Simulation summary

According to rev-vdW-DF2, the Langmuir–Hinshelwood reaction between Al(CH$_3$CH(CH$_2$)CH$_3$)2* and NiCl$_2$* yielding Al(CH$_3$CH(CH$_2$)CH$_3$)2Cl* and NiCl* on the Al/Ni-terminated NiAl(110) slab (remark: this method puts whole depositions too far uphill) has a ΔE$_{rxn}$ (species adsorbed separately) of -0.04 eV.

According to optB88-vdW//rev-vdW-DF2, *WCl$_2$ + *H → *WCl + *HCl on W(110) (remark: this method puts whole depositions too far uphill) has a ΔE$_{rxn}$ (species adsorbed separately) of 2.41 eV.

According to r2SCAN+rVV10//rev-vdW-DF2, the reaction NbH2Cp2* → NbH2(Cp)* + (Cp)* on Si-terminated NbSi2(10-12) (remark: this method puts whole depositions too far uphill; the surface itself rearranges) has a ΔE$_{rxn}$ (species adsorbed separately) of -0.97 eV.

At the r2SCAN+rVV10//rev-vdW-DF2 level, splitting of CHC(C)O* into co-products CCO* and CH* on the (111) face of copper (remark: not checked against measurements) shows a ΔE$_{rxn}$ (species adsorbed separately) of -0.88 eV.

At the rev-vdW-DF2 level, the reaction SiH3Cl* → SiH2Cl* + H* on Ni/Si-terminated NiSi(010) (axes b < a < c) (remark: not checked against measurements) shows a ΔE$_{rxn}$ (species adsorbed separately) of -0.53 eV.

At the optB88-vdW//rev-vdW-DF2 level, cleavage of a bond to H in SiH$_3$N(C(CH$_3$)(NCH$_3$))(CH$_3$)* forming SiH$_2$N(C(CH$_3$)(NCH$_3$))(CH$_3$)* and H* on CoSi(100) terminated by a mixed Co/Si layer (remark: not checked against measurements) shows a ΔE$_{rxn}$ (species adsorbed separately) of -0.21 eV.

According to rev-vdW-DF2, scission of TiH(CH$_3$)Cl$_2$* into Ti(CH$_3$)Cl$_2$* and H* on γ-TiAl(110) terminated by Al (remark: this method puts whole depositions too far uphill) has a ΔE$_{rxn}$ (species adsorbed separately) of 0.00 eV.

According to r2SCAN+rVV10//rev-vdW-DF2, splitting of CHC(O)CHCO* into co-products OCCHCO* and CH* on the (0001) face of cobalt (remark: not checked against measurements) has a ΔE$_{rxn}$ (species adsorbed separately) of -0.05 eV.

According to RPBE//rev-vdW-DF2, the SiClI$_3$(a) → SiI$_3$(a) + Cl(a) step on the C49-TiSi$_2$(021) slab terminated by Si (bulk cell with a < c < b) (remark: not checked against measurements; the surface itself rearranges; an adsorbate has partly split) has a ΔE$_{rxn}$ (species adsorbed separately) of -0.67 eV.

According to optB88-vdW//r2SCAN+rVV10, the reaction Ru(tmm)(CO)3 → Ru(tmm)(CO)2* + CO (Ru(tmm)(CO)3 = tricarbonyl(trimethylenemethane)ruthenium) at a full inhibitor layer of benzotriazole (bound by benzotriazole + OH* → C6H4N3* + H2O; 2.1 per nm²), less one molecule per cell, on amorphous SiO$_2$ film surface with an areal OH density of 4.1/nm² (supercell area of 1.45 nm²) (remark: not checked against measurements; one patch of a glass that a learned potential made; the reference layer relaxed to a lower form; the slab has a lower form) has a reaction energy before product desorption, relative to the separated reactants of 0.56 eV and an E(separated products) − E(separated reactants) of 0.93 eV.

According to rev-vdW-DF2, *MoO$_2$I$_2$ → *MoO$_2$I + *I on Mo(110) predosed with oxygen to 10.7 atoms nm⁻² (A = 1.12 nm²) (remark: this method puts whole depositions too far uphill; the layer rearranges into a higher form than its reference, and a lower one may exist; it may split as it lands; the layer has a lower arrangement that the search missed) has a ΔE$_{rxn}$ (species adsorbed separately) of -0.64 eV.

According to optB88-vdW//rev-vdW-DF2, the reaction H2O* + I* → HI* + OH* on Si-terminated MnP-type RhSi(011) (axes b < a < c) (remark: not checked against measurements) has a ΔE$_{rxn}$ (species adsorbed separately) of 0.30 eV.

At the r2SCAN+rVV10 level, the etch step (*Si)(*SiH)SiF2 → the surface without it + SiF2(g) (SiF2 leaving; once the site has reacted with 1 HF) on Si(110), with one H on each top Si atom (1.25 nm² cell) (remark: this method missed its lab check on desorption) shows a ΔE$_r$ (final state: separated products) of 1.99 eV and an energy required to desorb the volatile reaction product of 0.30 eV.

At the r2SCAN+rVV10//rev-vdW-DF2 level, the reaction AlH(N(CH3)3)* → Al(N(CH3)3)* + H* on Pt(111) (remark: this method puts whole depositions too far uphill; a pose with a barely broken bond is lower) shows a ΔE$_{rxn}$ (species adsorbed separately) of -0.97 eV.

At the optB88-vdW//r2SCAN+rVV10 level, the reaction N-H* + RuCp2 → N-Ru(C5H5)* + CpH (RuCp2 = bis(cyclopentadienyl)ruthenium) on AlN(0001), with NH2 on three in four of the top Al atoms and NH3 on the rest (1.00 nm² cell) (remark: not checked against measurements; the polar slab has an unscreened field) shows an E(separated products) − E(separated reactants) of 1.00 eV.

At the r2SCAN+rVV10//rev-vdW-DF2 level, MoONCl$_2$* → MoONCl* + Cl* on the Mo/N-terminated β-Mo$_2$N(001) surface (remark: this method puts whole depositions too far uphill) shows a ΔE$_{rxn}$ (species adsorbed separately) of 0.07 eV.

According to optB88-vdW//r2SCAN+rVV10, the reaction CoCp(CO)2 → Co(C5H5)(CO)* + CO* (CoCp(CO)2 = dicarbonyl(cyclopentadienyl)cobalt) at a full inhibitor layer of aniline (bound by aniline → C6H6N* + ½ H2; 1.9 per nm²) on bare Ru(0001) (1.57 nm² cell) (remark: not checked against measurements) has a reaction energy before product desorption, relative to the separated reactants of -3.23 eV.

According to RPBE//rev-vdW-DF2, CCCCC* formation from the C5* ring on Rh(211) (ring-C5: a ring of bare carbon atoms) (remark: not checked against measurements; the surface itself rearranges) has a ΔE$_{rxn}$ (species adsorbed separately) of -1.20 eV.

According to optB88-vdW//r2SCAN+rVV10, the reaction [CH3O3S]* + HfCp(NMe2)3 → NMe2* + [CH3O3S]Hf(C5H5)(NMe2)2* (HfCp(NMe2)3 = (cyclopentadienyl)tris(dimethylamido)hafnium) at a full inhibitor layer of methanesulfonic acid (bound by MeSO3H + OH* → CH3SO3* + H2O; 4.2 per nm²) on amorphous HfO$_2$ film surface with an areal OH density of 6.7/nm² (supercell area of 1.19 nm²) (remark: not checked against measurements; in the adsorbed product the ligand only bridges to the surface; one patch of a glass that a learned potential made; other bonds change too) has a reaction energy before product desorption, relative to the separated reactants of -0.49 eV.

According to r2SCAN+rVV10//rev-vdW-DF2, the reaction RhCl3* + H* → RhCl2* + HCl* on Al/Rh-terminated RhAl(110) (remark: this method puts whole depositions too far uphill) has a ΔE$_{rxn}$ (species adsorbed separately) of 0.86 eV.

At the optB88-vdW//rev-vdW-DF2 level, PF$_2$* → PF* + F* on the Si-terminated tetragonal MoSi$_2$(112) surface (remark: not checked against measurements) shows a ΔE$_{rxn}$ (species adsorbed separately) of -1.42 eV.

At the optB88-vdW//rev-vdW-DF2 level, the reaction AlH(CH3)2Br* + TaBr4* → Ta(CH3)Br4* + AlH(CH3)Br* on Al-terminated Al3Ta(110) (remark: this method puts whole depositions too far uphill) shows a ΔE$_{rxn}$ (species adsorbed separately) of 0.68 eV.

At the optB88-vdW//rev-vdW-DF2 level, CCCC(ads) → 2 C2(ads) on NiSi$_2$(111) with Si termination (remark: not checked against measurements; the surface itself rearranges) shows a ΔE$_{rxn}$ (species adsorbed separately) of 0.28 eV.

At the r2SCAN+rVV10//rev-vdW-DF2 level, the elementary step CCN* + * → C2* + N* on TaSi$_2$(10$\bar{1}$2) with Si termination (remark: not checked against measurements; the surface itself rearranges) shows a ΔE$_{rxn}$ (species adsorbed separately) of -0.17 eV.

According to optB88-vdW//rev-vdW-DF2, the elementary step CHCHCCHCHC* + * → CCHCHCCHC* + H* on Ni(111) (remark: not checked against measurements) has a ΔE$_{rxn}$ (species adsorbed separately) of -0.01 eV.

According to optB88-vdW//r2SCAN+rVV10, the reaction O-H* + HfCp(OMe)3 → O-Hf(C5H5)(OMe)2* + MeOH (with further changes of bonds; HfCp(OMe)3 = (cyclopentadienyl)trimethoxohafnium) on TiN(111), with a full layer of O in the places of the next N, and H on one O in three (0.93 nm² cell) (remark: not checked against measurements) has a reaction energy before product desorption, relative to the separated reactants of -1.69 eV.

According to optB88-vdW//rev-vdW-DF2, the fragmentation of the adsorbed aluminum amidinate Al(Me-amd)(CH$_3$)$_2$ into adsorbed Al(Me-amd)(CH$_3$) and adsorbed CH$_3$ on CoAl(110) terminated by a plane of aluminum and cobalt atoms (Me-amd: N,N'-dimethylacetamidinate) (remark: this method puts whole depositions too far uphill; a bond is so stretched that an adsorbate may be little more than its pieces) has a ΔE$_{rxn}$ (species adsorbed separately) of -0.35 eV.

At the optB88-vdW//rev-vdW-DF2 level, dissociation of adsorbed CH$_2$CC into adsorbed CHCC and an adsorbed H atom on Ni-terminated δ-Ni$_2$Si(100) (axes b < a < c) (remark: not checked against measurements) shows a ΔE$_{rxn}$ (species adsorbed separately) of 0.48 eV.

According to r2SCAN+rVV10, the reaction BuSH → SBu* + H* (by S-H scission; BuSH = butanethiol) on (0001) facet of wurtzite-type ZnO bearing 5.6 bridging hydroxyl (OH) groups per square nanometer (supercell area of 1.08 nm²) (remark: not checked against measurements; other bonds change too; the polar slab has an unscreened field) has a reaction energy before product desorption, relative to the separated reactants of -2.05 eV.

According to PBE0-D3(BJ) on r2SCAN+rVV10 geometries, the reaction Si-O + NH3 → Si-NH2 + H-O of one molecule with one Si-O bond in FSG dielectric (SiOF) with [F] = 7 at.% (Si$_{36}$F$_8$O$_{68}$) (one site selected for a low-lying transition state and product, d(Si–O) = 1.63 Å, ∠Si–O–Si = 123°, attacked Si with 4 O neighbors, leaving O with 2 Si) (remark: the same calculation in r2SCAN+rVV10 missed its lab check on reaction energies; the glass is a bond-switching model) has an energy of the product minus that of the free molecule plus the empty glass of -0.05 eV.

At the HSE06-D3(BJ)//r2SCAN+rVV10 level, the reaction O-H* + HfCl4 → O-HfCl3* + HCl at a full inhibitor layer of butanal (bound by butanal + H* → C4H9O*; 3.0 per nm²) on hydroxylated m-ZrO$_2$($\bar{1}$11) with 4.5 × 10¹⁴ bridging OH/cm² (supercell area of 1.33 nm²) (remark: not checked against measurements; other bonds change too) shows an E(separated products) − E(separated reactants) of -2.26 eV.

According to optB88-vdW//rev-vdW-DF2, cyclo[CCH(O)CH$_2$CH$_2$CHCHCH$_2$CH$_2$]_ads → cyclo[CCH(O)CH$_2$CH$_2$CCHCH$_2$CH$_2$]_ads + H_ads at the iridium (111) surface (remark: not checked against measurements) has a ΔE$_{rxn}$ (species adsorbed separately) of -0.54 eV.